DFT results

r2SCAN with HSE06 band edges run on hafnium(IV) oxide (P4_2/nmc), In-on-Hf substitution (InHf), at the chemical-potential limit giving the lowest formation energy, Δμ(In) = -2.98 eV, Δμ(Hf) = -9.07 eV (elemental references) (remark: not checked against measurements) finished: defect formation energy ΔH_D,q (q = +1, E_F = E_V) = 0.24 eV, defect formation energy ΔH_D,q (q = 0, E_F = E_V) = 2.14 eV
r2SCAN with HSE06 band edges run on ordered Ga0.25Al0.75P (P-43m), B-on-P substitution (BP), chemically ordered alloy, growth conditions giving the lowest formation energy, Δμ(B) = -0.2 eV, Δμ(P) = -1.05 eV with respect to elemental B and P (remark: an unsure finite-size correction; not checked against measurements) finished: defect formation energy ΔH_D,q (q = +4, E_F = E_V) = 3.92 eV
r2SCAN+rVV10 with HSE06 band edges run on ordered Ga0.5Al0.5Sb (P-4m2), Pb-on-Ga substitution (PbGa), chemically ordered alloy, growth conditions giving the lowest formation energy, Δμ(Pb) = -0.07 eV, Δμ(Ga) = -0.41 eV with respect to elemental Pb and Ga (remark: not checked against measurements) finished: defect formation energy ΔH_D,q (q = +1, E_F = E_V) = 0.24 eV, defect formation energy ΔH_D,q (q = -1, E_F = E_V) = 2.27 eV, defect formation energy E^f for a mid-gap Fermi level = 0.79 eV
HSE06 hybrid DFT run on zincblende boron nitride, Gd-on-B substitution (GdB), Δμ_i = 0 for all elements, relative to the elemental phases (remark: the guest's 4f shell is frozen; not checked against measurements) finished: defect formation energy ΔH_D,q (q = +1, E_F = E_V) = 10.55 eV
r2SCAN with HSE06 band edges run on zincblende aluminum monophosphide, Mn in an interstitial position (Mn_{i}), best-case growth conditions for incorporation, μ_Mn = -0.41 eV with the elemental standard state as zero (remark: a lower state may be missing; not checked against measurements) finished: defect formation energy ΔH_D,q (q = +2, E_F = E_V) = -0.82 eV, defect formation energy ΔH_D,q (q = +1, E_F = E_V) = 0.58 eV, defect formation energy ΔH_D,q (q = 0, E_F = E_V) = 2.52 eV, defect formation energy ΔH_D,q (q = -1, E_F = E_V) = 5.13 eV, defect formation energy E^f for a mid-gap Fermi level = 1.46 eV
r2SCAN with HSE06 band edges run on cubic O3SrTi (#221), substitutional potassium impurity at the titanium site, at the chemical-potential limit giving the lowest formation energy, Δμ(K) = -1.89 eV, Δμ(Ti) = -8.87 eV (elemental references) (remark: not converged with the cell's size; not checked against measurements) finished: defect formation energy ΔH_D,q (q = -1, E_F = E_V) = 6.50 eV, defect formation energy ΔH_D,q (q = -2, E_F = E_V) = 8.26 eV, defect formation energy ΔH_D,q (q = -3, E_F = E_V) = 9.17 eV, defect formation energy E^f for a mid-gap Fermi level = 4.18 eV
HSE06 hybrid DFT run on cubic yttrium sesquioxide, B in an interstitial position (B_{i}), Δμ_i = 0 for all elements, relative to the elemental phases (remark: a lower state may be missing; not checked against measurements) finished: defect formation energy ΔH_D,q (q = -2, E_F = E_V) = 13.66 eV, defect formation energy ΔH_D,q (q = -3, E_F = E_V) = 19.17 eV
r2SCAN+rVV10 with HSE06 band edges + a hydrogenic model with r2SCAN's band mass run on ordered Mg0.5Zn0.5Se (P-4m2), La-on-Mg substitution (LaMg), chemically ordered alloy, growth conditions giving the lowest formation energy, Δμ(La) = -3.4 eV, Δμ(Mg) = -1.3 eV with respect to elemental La and Mg (remark: not checked against measurements) finished: defect formation energy ΔH_D,q (q = 0, E_F = E_V) = 2.79 eV
r2SCAN with HSE06 band edges run on YAG (yttrium aluminium garnet) (Ia-3d), vanadium-on-Al substitution, at the 16a Wyckoff position, CN = 6 (O), d_avg = 1.92 Å, growth conditions most favourable for incorporation, Δμ(V) = -1.22 eV, Δμ(Al) = -2.93 eV, zero = pure element (remark: not checked against measurements) finished: defect formation energy ΔH_D,q (q = +2, E_F = E_V) = -5.04 eV, defect formation energy ΔH_D,q (q = +1, E_F = E_V) = -3.15 eV, defect formation energy ΔH_D,q (q = 0, E_F = E_V) = 0.04 eV, defect formation energy ΔH_D,q (q = -1, E_F = E_V) = 5.06 eV, defect formation energy ΔH_D,q (q = -2, E_F = E_V) = 11.64 eV, defect formation energy E^f for a mid-gap Fermi level = -0.03 eV
r2SCAN with HSE06 band edges run on ordered In0.25Al0.75P (P-43m), Fe-on-Al substitution (FeAl), chemically ordered alloy, growth conditions giving the lowest formation energy, Δμ(Fe) = -0.14 eV, Δμ(Al) = -0.74 eV with respect to elemental Fe and Al (remark: not checked against measurements) finished: defect formation energy ΔH_D,q (q = 0, E_F = E_V) = 1.49 eV, defect formation energy ΔH_D,q (q = -1, E_F = E_V) = 2.82 eV, defect formation energy ΔH_D,q (q = -2, E_F = E_V) = 5.40 eV, defect formation energy E^f for a mid-gap Fermi level = 1.49 eV
r2SCAN with HSE06 band edges run on dysprosium sesquioxide (Ia-3), Ta in an interstitial position (Ta_{i}), best-case growth conditions for incorporation, μ_Ta = 0 eV with the elemental standard state as zero (remark: a lower state may be missing; the guest's 4f shell is frozen; not checked against measurements) finished: defect formation energy ΔH_D,q (q = -3, E_F = E_V) = 22.45 eV
r2SCAN+rVV10 with HSE06 band edges run on ordered AlSb0.5As0.5 (P-4m2), F-on-Sb substitution (FSb), chemically ordered alloy, growth conditions giving the lowest formation energy, Δμ(F) = -5.22 eV, Δμ(Sb) = -0.48 eV with respect to elemental F and Sb (remark: the defect may not keep this charge in a larger cell; not checked against measurements) finished: defect formation energy ΔH_D,q (q = -1, E_F = E_V) = 3.86 eV
HSE06 hybrid DFT run on Al7BN8 (Cm), Pd-on-B substitution (PdB), chemically ordered alloy, elemental reservoirs (Δμ_i = 0 for all species) (remark: a hybrid suits this metal reservoir poorly; not checked against measurements) finished: defect formation energy ΔH_D,q (q = -3, E_F = E_V) = 12.71 eV
r2SCAN+rVV10 with HSE06 band edges run on zinc telluride, Fe in an interstitial position (Fe_{i}), best-case growth conditions for incorporation, μ_Fe = 0 eV with the elemental standard state as zero (remark: a lower state may be missing; not checked against measurements) finished: defect formation energy ΔH_D,q (q = +2, E_F = E_V) = 1.09 eV, defect formation energy ΔH_D,q (q = +1, E_F = E_V) = 1.27 eV, defect formation energy ΔH_D,q (q = -2, E_F = E_V) = 7.90 eV, defect formation energy E^f for a mid-gap Fermi level = 2.43 eV
r2SCAN with HSE06 band edges run on lead zirconate titanate 50/50 (R3m), Ni-on-Zr substitution (NiZr), at the chemical-potential limit giving the lowest formation energy, Δμ(Ni) = -1.31 eV, Δμ(Zr) = -9.04 eV (elemental references) (remark: not checked against measurements) finished: defect formation energy ΔH_D,q (q = +2, E_F = E_V) = 0.61 eV, defect formation energy ΔH_D,q (q = +1, E_F = E_V) = 1.30 eV, defect formation energy ΔH_D,q (q = 0, E_F = E_V) = 1.16 eV, defect formation energy ΔH_D,q (q = -1, E_F = E_V) = 2.24 eV, defect formation energy ΔH_D,q (q = -2, E_F = E_V) = 3.21 eV, defect formation energy ΔH_D,q (q = -4, E_F = E_V) = 9.81 eV
r2SCAN+rVV10 with HSE06 band edges run on cadmium(II) telluride, Re-on-Cd substitution (ReCd), at the chemical-potential limit giving the lowest formation energy, Δμ(Re) = 0 eV, Δμ(Cd) = -0.79 eV (elemental references) (remark: not checked against measurements) finished: defect formation energy ΔH_D,q (q = +3, E_F = E_V) = 2.43 eV, defect formation energy ΔH_D,q (q = +2, E_F = E_V) = 2.43 eV, defect formation energy ΔH_D,q (q = +1, E_F = E_V) = 2.74 eV, defect formation energy ΔH_D,q (q = -1, E_F = E_V) = 5.88 eV, defect formation energy E^f for a mid-gap Fermi level = 3.53 eV